Simulation summary

SnPt3Te8 (P2/m), (010) biaxial strain, ε = -3% | GGA-PBEsol (remark: doubtful: it relaxed to a cell whose proportions differ from the given one's by over 8%) | DOS near E_F (about ±0.4 eV): 0.377 states/eV per atom | E_strained − E_unstrained: 18.02 meV per atom | average of the two in-plane principal stresses (tension taken as positive): -4.041 GPa
NiPtIr12 (P-1), in the unit cell of NiPtCu12 | GGA-PBEsol | DOS near E_F (about ±0.4 eV): 0.781 states/eV per atom
ZrNb2Si2C5 (P3m1), ordering with P3m1 symmetry, 40% of pairs unlike | GGA-PBEsol | DOS near E_F (about ±0.4 eV): 0.311 states/eV per atom | energy per atom referenced to the P3m1-ordered phase with 20% unlike pairs: 52.61 meV per atom
In4Ga2N3As3 (P-4m2) | WC | DOS near E_F (about ±0.4 eV): 0.176 states/eV per atom
In2Al4N5Sb (P3m1) | r²SCAN | DOS near E_F (about ±0.4 eV): 0.105 states/eV per atom
Ni4V2Ge5 (Ibam) | HSE12 | DOS near E_F (about ±0.4 eV): 0.348 states/eV per atom
LaMnNP (P4/nmm), spins alternating (001) planes | TM | DOS near E_F (about ±0.4 eV): 0.347 states/eV per atom | maximum local spin moment: 1.605 μB
Ce2PdIn8 (P4/mmm), -3% axial strain in the [100] direction | r²SCAN | DOS near E_F (about ±0.4 eV): 0.837 states/eV per atom | spin polarization near E_F: 48.99 % | maximum local spin moment: 0.867 μB
Ga7N3As4 (R3m), at 16 gigapascals | TM | DOS near E_F (about ±0.4 eV): 0.091 states/eV per atom
NiCu6Al7 (P2/m) | DFT-LDA (remark: doubtful) | DOS near E_F (about ±0.4 eV): 0.244 states/eV per atom
Co3Ni3Ge2Si4 (Pm), [100]–[010] shear strain: +3.38% | GGA-PBEsol | DOS near E_F (about ±0.4 eV): 0.534 states/eV per atom | E_strained − E_unstrained: 5.004 meV per atom | shear stress σ_s: 4.086 GPa
TiMo2S8 (C2/m), in the unit cell of ZrMo2S8 | r²SCAN-L | DOS near E_F (about ±0.4 eV): 0.292 states/eV per atom